Simulation summary

[HSE06@PBE] SnGeSiN4 [Pm], neutral Sn-on-Ge antisite (site 1 of 2), 28-atom cell: calculated widest band gap in the vicinity of the Fermi level = 2.709 eV, calculated electronic gap between occupied and empty levels = 2.709 eV
[PBEsol] W3MoO12 [P4mm], Nb_W (site 3 of 3), 1/6 substitution: calculated electronic gap between occupied and empty levels = 0.000 eV
[PBEsol] Cs3SF [Pm-3m]: calculated electronic band gap = 2.14 eV
[PET-OMAD-S (machine-learned potential)] Hf3ZrGa2 [Fmm2]: K0 = 109 GPa
[PBEsol] RhCo [Amm2]: heat of formation = 0.08 eV per atom
[PET-OMat-S (machine-learned potential)] CoNiGeSi [P21/m], (001) surface, 11.9 Å film: specific surface energy = 1.41 J/m²
[MACE-MPA-0 (machine-learned potential)] Nb4FeSi [P4/mcc]: average volume per atom = 16.3 Å3/atom
[r²SCAN] Cu3Sn [P6_3/mmc]: lattice parameter a = 5.522 Å, cell length c = 4.255 Å
[vdW-DF-cx] BiSbS3 [Cm], nanosheet, 2-layer: calculated electronic band gap = 0.78 eV
[HSEsol] TiGeO4 [P6_3mc] (remark: doubtful: it includes the strain energy of another functional's geometry): energy relative to the composition-weighted average of TiO2 and GeO2 in their P63/mmc forms = -53.26 meV/atom
[LDA] Al2BN3 [Amm2] (remark: doubtful: it includes the strain energy of another functional's geometry): heat of formation = -1.21 eV per atom
[PBEsol] GeSi2 [P3m1], (11-20) surface, hydrogen-terminated film, 5.9 Å thick: E_vac − E_CBM = 3.32 eV
[MS2] magnesium telluride [P6_422], (10-10) surface, slab thickness = 10.3 Å: IP = 5.81 eV
[PBE] KCaCO3F [P-6m2], Na_K, 1/4 substitution: energy of substitution = 0.40 eV
[PBE] Al2Cu [P2/m], (001) surface, 19.6 Å film (remark: doubtful: it includes the strain energy of another functional's geometry): specific surface energy = 0.87 J/m²
[LDA] hafnium(IV) oxide [P4_2/nmc], (100) surface, slab thickness = 9.0 Å: IP = 5.41 eV